Computed values

PBE0@PBE gives the Cd1 Mg1 Se2 (110) surface [I-42d] (12.7 Å film) a calculated smallest valence-to-conduction band gap at the same k-point of 3.474 eV.